{"formula": "Fe3YBa2O8", "sg": "P4/mmm, No. 123", "case": "F incorporated on the O sublattice (F_O) (site 3 of 3), x_F = 12.5%", "xc": "AM05+U", "remark": "not the ground state", "density of electronic states g(E) within roughly 0.4 eV on either side of the Fermi level [states/eV per atom]": 0.217, "near-EF spin polarization [%]": -92.10, "net spin magnetisation per cell [Bohr magnetons]": 13.97, "maximum atom-resolved spin moment [Bohr magnetons]": 4.269}
{"formula": "uranic oxide(100)", "sg": "P212121, No. 19", "case": "5.2 Å slab", "xc": "SevenNet-l3i5 (machine-learned potential)", "surface energy [J/m2]": 0.34}
{"formula": "Al2Ti", "sg": "I41/amd, No. 141", "case": "Pd incorporated on the Al sublattice (Pd_Al) (next to 8 Al and 4 Ti), x_Pd = 6.25%", "xc": "HSE", "density of electronic states g(E) within roughly 0.4 eV on either side of the Fermi level [states/eV per atom]": 0.333}
{"formula": "Ti3NbGe8", "sg": "C222", "case": "W substituting for Ti (site 2 of 2), 1 in 6", "xc": "optPBE-vdW", "remark": "doubtful: it includes the strain energy of another functional's geometry", "substitutional energy [eV]": 1.86}
{"formula": "ZnCuLa2Si2", "sg": "P-6m2, No. 187", "xc": "HSE", "remark": "doubtful: it includes the strain energy of another functional's geometry", "formation energy [eV per atom]": -0.68}
{"formula": "Cu3Ag3P2S8", "sg": "P1, No. 1", "case": "Co incorporated on the Cu sublattice (Co_Cu) (site 2 of 3), on 1 of 6 sublattice sites", "xc": "r²SCAN+rVV10", "net spin magnetisation per cell [Bohr magnetons]": 2, "maximum atom-resolved spin moment [Bohr magnetons]": 1.809}
{"formula": "molybdenum(III) bromide", "sg": "Pmmn, No. 59", "xc": "r²SCAN+rVV10", "maximum atom-resolved spin moment [Bohr magnetons]": 2.043}
{"formula": "AlYGeO5", "sg": "Pbam, No. 55", "case": "Zn incorporated on the Al sublattice (Zn_Al), on 1 of 4 sublattice sites", "xc": "r²SCAN0", "calculated largest energy gap near the Fermi level [eV]": 3.823, "calculated ε(lowest unoccupied) − ε(highest occupied) [eV]": 2.044, "net spin magnetisation per cell [Bohr magnetons]": 1, "maximum atom-resolved spin moment [Bohr magnetons]": 0.380}
{"formula": "ordered CdS0.6Se0.4", "sg": "Immm, No. 71", "case": "neutral S vacancy (V_S) (site 2 of 2), pure-element reservoirs, 30-atom supercell", "xc": "DFT-LDA", "remark": "doubtful: it includes the strain energy of another functional's geometry", "E_f [eV]": 2.22}
{"formula": "CoSrAsO6(11-20)", "sg": "P312, No. 149", "case": "4.9 Å slab", "xc": "PBEsol+SOC", "maximum atom-resolved spin moment [Bohr magnetons]": 1.104, "maximum magnitude of the site-projected orbital moment [Bohr magnetons]": 0.012}
{"formula": "Zn5Pd4Rh", "sg": "P4/mmm, No. 123", "xc": "PET-OMAD-S (machine-learned potential)", "elastic constant C11 [GPa]": 160.1, "elastic constant C12 [GPa]": 164.6, "elastic constant C13 [GPa]": 141.1, "elastic constant C33 [GPa]": 194.4, "elastic constant C44 [GPa]": 87.52}
{"formula": "Al4GaCu7", "sg": "P-1, No. 2", "case": "neutral Cu vacancy (V_Cu) (next to 5 Al, 6 Cu and 1 Ga), supercell size: 24 atoms", "xc": "r²SCAN+D3(BJ)-ATM", "density of electronic states g(E) within roughly 0.4 eV on either side of the Fermi level [states/eV per atom]": 0.221}